Tm4Co2Cd3 (P2/m) | r2SCAN meta-GGA | density 9.61 g/cm³ | energy above competing phases 19 meV/atom | states at Fermi level 0.55 per eV per atom
Ni5GeSi (P4/mmm) | r2SCAN meta-GGA | density 8.15 g/cm³ | energy above competing phases 45 meV/atom | cohesive energy 4.85 eV/atom | states at Fermi level 0.19 per eV per atom
Sr16Ni15CoO48 (Cm) | r2SCAN+U | density 5.36 g/cm³ | energy above competing phases 0 meV/atom
MgZn2Te3 (Cc) | r2SCAN meta-GGA | density 4.92 g/cm³ | energy above competing phases 13 meV/atom | cohesive energy 2.63 eV/atom
thallium gallium selenide (I4/mcm) | r2SCAN meta-GGA | density 6.77 g/cm³ | cohesive energy 2.63 eV/atom | states at Fermi level 0.035 per eV per atom [observed: density 6.72 g/cm³ (TlSe type, high-pressure form II, directly measured density)]
TiNb2 (Cmcm), no spin | r2SCAN meta-GGA | density 7.33 g/cm³ | cohesive energy 5.79 eV/atom | states at Fermi level 1.354 per eV per atom
LaCO (C2/m) | r2SCAN+rVV10 | density 5.41 g/cm³ | energy above competing phases 49 meV/atom | cohesive energy 7.08 eV/atom
Cs2Pd3Se4 (Fmmm) | r2SCAN+rVV10 | density 5.89 g/cm³ | energy above competing phases -77 meV/atom | cohesive energy 3.71 eV/atom
ε-Cu3Sn (Cmcm) | r2SCAN meta-GGA | density 9.15 g/cm³ | energy above competing phases 31 meV/atom | cohesive energy 3.71 eV/atom | states at Fermi level 0.26 per eV per atom [observed: Cu3Sn (orthorhombic Cu3Ti type, Pmmn): density 8.9 g/cm³]
GeTeS (P21/c) | r2SCAN+rVV10 | density 4.46 g/cm³ | energy above competing phases 11 meV/atom | cohesive energy 3.43 eV/atom [observed: GeTeS (α): density 5.1 g/cm³]
CaZn2O3 (Immm) | r2SCAN meta-GGA | density 5.26 g/cm³ | energy above competing phases 111 meV/atom | cohesive energy 4.29 eV/atom
ZrGeSi (Cmcm) | r2SCAN meta-GGA | density 6.07 g/cm³ | energy above competing phases 8 meV/atom | cohesive energy 5.39 eV/atom | states at Fermi level 0.20 per eV per atom
AgCdInS3 (Cc) | r2SCAN+rVV10 | density 4.86 g/cm³ | energy above competing phases 17 meV/atom | cohesive energy 3.35 eV/atom
tribarium diarsenate (R-3m) | r2SCAN+rVV10 | density 5.67 g/cm³ | energy above competing phases -184 meV/atom | cohesive energy 5.33 eV/atom [observed: density 5.612 g/cm³ (trigonal)]
CaTi7Co16Ge8 (Fm-3m) | r2SCAN meta-GGA | density 7.92 g/cm³ | energy above competing phases 64 meV/atom | cohesive energy 4.85 eV/atom | states at Fermi level 0.22 per eV per atom
ordered Sb2Te1.5Se1.5 (R3m) | rev-vdW-DF2 | density 6.16 g/cm³ | energy above competing phases 0 meV/atom
Ir3Cu (R-3m) | r2SCAN meta-GGA | density 19.46 g/cm³ | energy above competing phases 40 meV/atom | cohesive energy 6.25 eV/atom | states at Fermi level 0.71 per eV per atom
ScSbS3 (Pnma) | r2SCAN+D4 | density 3.79 g/cm³ | energy above competing phases 1 meV/atom
chalcopyrite CdSnSb2 | r2SCAN+rVV10 | density 5.73 g/cm³ | energy above competing phases -5 meV/atom | cohesive energy 2.65 eV/atom | states at Fermi level 0.00 per eV per atom
Mg3Hg2Se5 (C2) | r2SCAN+rVV10 | density 5.32 g/cm³ | energy above competing phases 34 meV/atom | cohesive energy 3.00 eV/atom
LuIn2 (Cmmm) | r2SCAN+rVV10 | density 9.47 g/cm³ | energy above competing phases -14 meV/atom | cohesive energy 3.79 eV/atom | states at Fermi level 0.39 per eV per atom
ordered PbZr0.2Ti0.8O3 (Cmm2) | r2SCAN meta-GGA | density 7.73 g/cm³ | energy above competing phases 10 meV/atom | cohesive energy 5.82 eV/atom
Mg32Rh31AgSi32 (Cm) | r2SCAN meta-GGA | density 5.60 g/cm³ | energy above competing phases 4 meV/atom | cohesive energy 4.64 eV/atom | states at Fermi level 0.36 per eV per atom
Y3Zr2N4 (P-3m1) | r2SCAN+rVV10 | density 6.17 g/cm³ | energy above competing phases 44 meV/atom | cohesive energy 6.71 eV/atom | states at Fermi level 0.22 per eV per atom